Within HSE, an Al atom occupying a Si lattice site next to an interstitial H atom in sinoite (N2OSi2) (charge -1, spin 1/2, about C1 symmetry, nucleus: N with 3 Si at 1.71 to 1.74 Å, 2.55 Å from the atom with the most spin) (remark: this charge is never the stable one) is found to have an atomic p spin population ρp (PAW sphere) of 0.021 electrons. Within HSE06 ΔSCF on r2SCAN geometries, an O atom (neighbours Zn at 1.98 Å (which has 5 O), In at 2.19 Å (5 O), In at 2.24 Å (6 O), In at 2.37 Å (6 O); 2.38 Å from the defect) at an O vacancy (charge +2; the missing O was bonded to 2 In and 1 Zn; nearest metals In at 2.1 Å, Zn at 2.2 Å, In at 2.6 Å, In at 3.3 Å and In at 3.4 Å) in amorphous indium gallium zinc oxide with an atomic ratio of In:Ga:Zn = 10:1:1 (remark: not checked against measurements; a learned potential made the glass; without the cell's charged background, about 0.2 eV higher per unit of positive charge) is found to have an O 1s XPS binding energy shift vs. the mean over O atoms in the defect-free film of -0.30 eV. An In atom (bonded to 6 O; 2.59 Å from the defect) at interstitial H (charge -1; as a hydroxyl; nearest metals Zn at 2.4 Å, Ga at 2.5 Å, In at 2.6 Å, In at 2.7 Å and In at 2.8 Å) in amorphous In-Ga-Zn oxide (In:Ga:Zn = 5:1:3) was studied in LAK on r2SCAN geometries (remark: such values missed their lab check, which had only other elements; a learned potential made the glass; metals trap two of the electrons, and in HSE06 such forms are almost never as stable as charge +1), where its quadrupole coupling constant C_Q of ¹¹⁵In equals 185 MHz. Within HSE, interstitial O in amorphous Ga-Zn oxide (Ga:Zn = 5:1) (at a site where it rests at charge 0 as a peroxide ion, with O bonded to Ga at 1.88 Å, Zn at 2.33 Å, and O bonded to Ga at 1.96 Å, Zn at 2.05 Å) (remark: a learned potential made the glass; not checked against measurements, and a related check on crystals missed; a single hole may be bound too weakly; one site in one model) is found to have a correlation energy U of -0.96 eV. the reaction Mo(PF3)6(g) + 9 H2(g) + 6 NH3(g) → Mo(s) + 3 N2(g) + 6 PH3(g) + 18 HF(g) was studied in rev-vdW-DF2 (remark: this method missed its lab check, putting depositions too far uphill), where its electronic contribution to the reaction energy equals 16.52 eV, its reaction free energy at 200 °C with each gas at 1 bar equals 7.03 eV, its reaction free energy at 300 °C with each gas at 1 bar equals 5.21 eV and its reaction free energy at 400 °C with each gas at 1 bar equals 3.40 eV. Within r2SCAN+rVV10, a single Mo adatom on bare monoclinic HfO2(-111) (unreacted with the surface) (remark: this method missed its lab check; rests on an intact structure that is metastable against reacting with the surface) is found to have an E_bind vs. free atom (> 0 if bound) of 1.18 eV. Within HSE06 on r2SCAN+rVV10 geometries, a stack of α-In2Se3 (fourfold side down), α-In2Se3 (fourfold side down) and α-In2Se3 (fourfold side up) (bottom to top) in AbBcA CbBaC AcBbA stacking (stacking order: bottom → top, anions: uppercase) (remark: not checked against measurements) is found to have a CBM weight on layer 2 from the bottom of 6 % and a CBM weight on layer 3 from the bottom of 1 %. An O atom (bonded to 2 In and 2 Ga; 2.96 Å from the defect) at an O vacancy (charge 0; the missing O was bonded to 2 Ga and 1 Zn; nearest metals Ga at 1.6 Å, Zn at 1.6 Å, Ga at 1.7 Å, Zn at 3.1 Å and In at 3.3 Å) in amorphous form of InGaZnO4 was studied in r²SCAN (remark: such values missed their lab check; a learned potential made the glass), where its ¹⁷O quadrupolar coupling constant C_Q equals 4.07 MHz and its electric field gradient asymmetry parameter equals 0.43.